potassium nitrite (KNO₂) [Cm, monoclinic] by rev-vdW-DF2 => density ρ 1.93 g/cm^3, energy relative to competing phases 1 meV per atom [measured: density = 1.915 g/cm³ (monoclinic)]
MgSi₂ [P4₃32, cubic] by r²SCAN => density ρ 2.31 g/cm^3, energy relative to competing phases 343 meV per atom, cohesion energy 3.44 eV/atom, density of states at the Fermi level 0.34 per eV per atom
CrGe₃Ti₄ [I4/mcm, tetragonal] by r²SCAN => density ρ 6.23 g/cm^3, energy relative to competing phases 21 meV per atom, cohesion energy 4.86 eV/atom, density of states at the Fermi level 0.56 per eV per atom
Mg₂MnO₆W [R3, rhombohedral] by r2SCAN+U => density ρ 5.86 g/cm^3, energy relative to competing phases 17 meV per atom
Ga₂Pb₂S₅ [Pna2₁, orthorhombic] by r²SCAN => density ρ 5.32 g/cm^3, energy relative to competing phases 7 meV per atom, cohesion energy 3.68 eV/atom [measured: Ga2Pb2S5 (orthorhombic, Pbca): density = 5.85 g/cm³ (calculated from lattice parameters, X-ray diffraction)]
Ag₂CdSe₄Si [I4̄2m, tetragonal] by r2SCAN+rVV10 => density ρ 5.52 g/cm^3, energy relative to competing phases 30 meV per atom, cohesion energy 3.32 eV/atom
O₇SbY₃ [Cmcm, orthorhombic] by r²SCAN => density ρ 5.72 g/cm^3, energy relative to competing phases -53 meV per atom, cohesion energy 6.41 eV/atom
PdSbZr [Pnma, orthorhombic] by r²SCAN => density ρ 8.97 g/cm^3, energy relative to competing phases 29 meV per atom, cohesion energy 4.92 eV/atom, density of states at the Fermi level 0.41 per eV per atom
Nb₄RuTa₄ [I4/mmm, tetragonal] by r2SCAN+rVV10 => density ρ 12.81 g/cm^3, energy relative to competing phases -5 meV per atom, cohesion energy 7.63 eV/atom, density of states at the Fermi level 0.99 per eV per atom
CaLaMgO₆Ta [P2₁, monoclinic] by r²SCAN => density ρ 6.48 g/cm^3, energy relative to competing phases -26 meV per atom, cohesion energy 6.67 eV/atom
Ag2SO4 [Fd-3m] by r²SCAN => density ρ 5.93 g/cm^3, energy relative to competing phases 43 meV per atom, cohesion energy 3.81 eV/atom [measured: Ag2SO4 (orthorhombic, Fddd): density = 5.45 g/cm³]
B₂CoNb [Pnma, orthorhombic] by r²SCAN => density ρ 7.51 g/cm^3, energy relative to competing phases 16 meV per atom, cohesion energy 6.47 eV/atom, density of states at the Fermi level 0.37 per eV per atom
Li2SrBi2 [P4/nmm] by r²SCAN => density ρ 6.38 g/cm^3, energy relative to competing phases 11 meV per atom, cohesion energy 2.67 eV/atom, density of states at the Fermi level 0.27 per eV per atom
GaTe [R3m] by r2SCAN+D4 => density ρ 5.35 g/cm^3, energy relative to competing phases -85 meV per atom [measured: GaTe (monoclinic, C2/m): density = 5.44 g/cm³]
NiTi2O2(PO4)2 [P21/c] by r2SCAN+U => density ρ 3.63 g/cm^3, energy relative to competing phases -21 meV per atom
Th2SbN2 [I4/mmm] by r2SCAN+rVV10 => density ρ 9.03 g/cm^3, energy relative to competing phases -26 meV per atom, cohesion energy 6.75 eV/atom, density of states at the Fermi level 0.18 per eV per atom [measured: density = 9.17 g/cm³ ((Na0.25Bi0.75)2O2Cl type, X-ray density)]
B8 aluminum phosphide by HSE => density ρ 3.03 g/cm^3, energy relative to competing phases 293 meV per atom [measured: AlP (zincblende, F-43m): density = 2.38 g/cm³]
BaO₆PbSi₂ [Cmcm, orthorhombic] by r²SCAN => density ρ 5.26 g/cm^3, energy relative to competing phases -16 meV per atom, cohesion energy 5.92 eV/atom
NaCl-type lead telluride by LAK => density ρ 7.35 g/cm^3 [measured: density = 8.164 g/cm³ (altaite, 293 K)]
Zn2SiS4 [I-4] by r²SCAN => density ρ 3.40 g/cm^3, energy relative to competing phases 25 meV per atom, cohesion energy 3.64 eV/atom
C₄NbTi₃ [R3̄m, rhombohedral] by r2SCAN+rVV10 => density ρ 5.69 g/cm^3, energy relative to competing phases 13 meV per atom, cohesion energy 7.49 eV/atom, density of states at the Fermi level 0.24 per eV per atom
NbV3O8 [Cm] by r2SCAN+U => density ρ 4.25 g/cm^3, energy relative to competing phases 30 meV per atom
Ca₂HfO₄ [P4₂/ncm, tetragonal] by r²SCAN => density ρ 5.51 g/cm^3, energy relative to competing phases 69 meV per atom, cohesion energy 6.59 eV/atom
CaIrO3 [Pnma] by r²SCAN => density ρ 8.15 g/cm^3, energy relative to competing phases 39 meV per atom, cohesion energy 5.41 eV/atom, density of states at the Fermi level 0.32 per eV per atom
Ta₁₃W₃ [Amm2, orthorhombic] by r2SCAN+rVV10 => density ρ 17.29 g/cm^3, energy relative to competing phases 21 meV per atom, cohesion energy 8.38 eV/atom, density of states at the Fermi level 1.04 per eV per atom
AgMgGaTe3 [Cm] by r²SCAN => density ρ 5.08 g/cm^3, energy relative to competing phases 29 meV per atom, cohesion energy 2.92 eV/atom
Pd2PtAg [Cmmm] by rev-vdW-DF2 => density ρ 13.82 g/cm^3, energy relative to competing phases -5 meV per atom, density of states at the Fermi level 1.08 per eV per atom
YZr2N2 [Immm] by r²SCAN => density ρ 6.23 g/cm^3, energy relative to competing phases 47 meV per atom, cohesion energy 6.58 eV/atom, density of states at the Fermi level 0.47 per eV per atom
Ge₂HfZr₂ [P4/mbm, tetragonal] by r²SCAN => density ρ 8.73 g/cm^3, energy relative to competing phases -6 meV per atom, cohesion energy 5.96 eV/atom, density of states at the Fermi level 0.72 per eV per atom
FeMnP₂ [Pmc2₁, orthorhombic] by r2SCAN+rVV10 => density ρ 6.11 g/cm^3, energy relative to competing phases 4 meV per atom, cohesion energy 4.41 eV/atom, density of states at the Fermi level 0.32 per eV per atom
C₄PtTh₆ [C2/m, monoclinic] by r2SCAN+rVV10 => density ρ 11.38 g/cm^3, energy relative to competing phases 127 meV per atom, cohesion energy 7.27 eV/atom, density of states at the Fermi level 0.52 per eV per atom
HfTa3Ga2 [P-6m2] by r²SCAN => density ρ 13.83 g/cm^3, energy relative to competing phases 118 meV per atom, cohesion energy 6.25 eV/atom, density of states at the Fermi level 0.58 per eV per atom